Calculated properties

Crystal & Space group & Case & Theory & Remark & Result & measured \\
\hline
intermetallic SrAu5 & P6/mmm, no. 191 & neutral missing Sr atom (v_{Sr}), cell size N_atoms = 54 & LDA & - & average DOS within approximately ±0.4 eV of the Fermi level 0.314 states/eV per atom & - \\
ordered W0.5Mo0.5SeTe & P3m1, no. 156 & - & HSE & - & theoretical largest spacing between adjacent energy levels near the Fermi level 1.156 eV; theoretical E_LUMO − E_HOMO 1.156 eV & - \\
tantalum tungsten oxide (TaWO4) & Cmmm, no. 65 & (100) slab, 10.5 Å thin film & GGA-PBEsol & - & surface energy per unit area 1.59 J/m^2 & - \\
(110) zinc blende ZnS surface & F-43m, no. 216 & 5.8 Å thin film & PBEsol+D3 & - & theoretical band gap 2.51 eV & bulk ZnS (sphalerite, F-43m): band gap = 3.6 eV (at Γ) \\
(100) Ga2AlNAs2 surface & Imm2, no. 44 & 5.6 Å thin film & PET-OMat-S (machine-learned potential) & - & surface energy per unit area 0.67 J/m^2 & - \\
yavapaiite-type BaMoP2O8 & - & - & PW91 & - & net magnetic moment μ 0.17 μB per atom & - \\
SnCO4 & I-4 & (100) surface, 4.8 Å film & GGA-PBE & - & theoretical smallest direct gap 2.136 eV & - \\
intermetallic PtAl & - & (001) film, roughly 7 Å in thickness, outermost Al sites occupied by Ni & GGA-PBEsol & - & average DOS within approximately ±0.2 eV of the Fermi level 0.810 states/eV per atom; spin polarisation in the vicinity of the Fermi level -17.79 %; maximum site-projected spin moment 0.186 Bohr magnetons & - \\
intermetallic Th2Al & I4/mcm, no. 140 & - & r²SCAN & - & formation enthalpy -0.27 eV per atom & - \\
(11-20) ordered AlSb0.5P0.5 surface & R3m, no. 160 & 8.2 Å thin film & HSE & - & ionization energy 5.55 eV & - \\
(001) intermetallic GaAl2 surface & C2/c, no. 15 & 11.5 Å thin film & PBE+D4 & doubtful: it includes the strain energy of another functional's geometry & surface energy per unit area 1.09 J/m^2 & - \\
As2S3 & P21/c & sheet, 1 layer & PBE+D3(BJ) & - & conduction band minimum below the vacuum level 3.80 eV & - \\